1. EuBi2O4I (space group P4/mmm): DFT (r2SCAN) formation energy from the elements -1.95 eV/atom
2. RbYS2 (space group R-3m), at 2 GPa: DFT-PBEsol (remark: without LO-TO splitting) highest phonon wavenumber at q = 0 (without LO–TO splitting) 280 cm⁻¹
3. Ir4Cu5Pd (space group P2/m): PET-MAD-S 1.6 (machine-learned potential) aggregate shear-wave velocity V_S 2.608 km/s, Debye temperature from elastic wave velocities 366.1 K
4. Si7C5 (space group P31m): PET-OMAD-S (machine-learned potential) formation energy from the elements -0.04 eV/atom